Computed values

- wurtzite gallium mononitride, vacancy-F pair (Vac_Ga–F_i), charge -1, spin 1/2, about C1 symmetry, nucleus: Ga with 4 N at 1.92 to 1.96 Å, 1.92 Å from the atom with the most spin: r²SCAN on HSE06 geometries ⁶⁹Ga nuclear quadrupole coupling eQV_zz/h 11.7 MHz, spin-up minus spin-down electron count in the atom's Voronoi cell -0.007 electrons
- monoclinic gallium sesquioxide, Ni substituting for Ga (NiGa), charge -1, spin 1, on the Ga site with 6 O at a mean 2.00 Å, about Cs symmetry, nucleus: Ga with 6 O at 1.90 to 2.12 Å, 3.02 Å from the atom with the most spin, mean of 2 alike: HSE06 ⁶⁹Ga nuclear quadrupole coupling eQV_zz/h -8.15 MHz, η_Q 0.34, spin-up minus spin-down electron count in the atom's Voronoi cell 0.000 electrons, s-orbital spin population in the atom's PAW sphere -0.001 electrons